First-principles data

0.5 ML O(3-fold hollow)/Mo(110)-(2×1), O atom (bonded to C, and to Mo of the surface) of intact adsorbed tricarbonyl(1,3-cyclohexadiene)ruthenium, adsorbate coverage of 0.89 per nm²
functional: r²SCAN+rVV10
remark: at best metastable, as a reacted form is lower
bond length d(O-C): 1.23 Å
bond length between adsorbate O and surface Mo: 2.23 Å
Δz above the uppermost heavy atom of the adsorbate-free surface: 1.1 Å

(101) surface of α-cristobalite SiO2 with a single-silanol density of 4.9 nm⁻², O atom (in C3H11HfO6Ti; bonded to C and Ti; one of 2 alike) of the adsorbed product of the step Hf-O-H* + Ti(OMe)4 → Hf-O-Ti(OMe)3* + MeOH (earlier: HfCl4 binds at O-H and loses Cl as HCl, then H2O replaces the grafted group's Cl with OH, releasing HCl (three times)), adsorbate coverage of 0.61 per nm²
functional: r²SCAN+rVV10
remark: the product may have lower forms
bond length d(O-C): 1.40 Å
bond length d(O-Ti): 1.79 Å
Δz above the uppermost heavy atom of the adsorbate-free surface: 3.9 Å

hydroxylated monoclinic HfO2(-111), with 2.3 terminal OH and 2.3 bridging OH per nm², O atom (bonded to C and Si, and to Hf of the surface; one of 2 alike) of intact adsorbed SiPh(OMe)3, coverage 0.76 per nm²
functional: r²SCAN+rVV10
bond length d(O-C): 1.44 Å
bond length d(O-Si): 1.73 Å
bond length between adsorbate O and surface Hf: 2.22 Å
Δz above the uppermost heavy atom of the adsorbate-free surface: 0.4 Å

adsorbate-free Ru(0001), O atom (in CO; bonded to C) of reacted tricarbonyl(1,3-cyclohexadiene)ruthenium (split into C8H8O2Ru (on Ru) and CO (on Ru)), adsorbate coverage of 0.99 per nm²
functional: r²SCAN+rVV10
remark: other products may be lower
bond length d(O-C): 1.19 Å
Δz above the uppermost heavy atom of the adsorbate-free surface: 2.6 Å

β-Si3N4(0001) with 6.0 NH2 and 6.0 NH per nm², O atom (bonded to C and Hf; accepting an H bond from N; one of 4 alike) of intact adsorbed Hf(OiPr)4, coverage 0.67 per nm²
functional: r²SCAN+rVV10
bond length d(O-C): 1.41 Å
bond length d(O-Hf): 1.98 Å
H···A contact length of the accepted hydrogen bond (D = N): 2.19 Å
Δz above the uppermost heavy atom of the adsorbate-free surface: 2.1 Å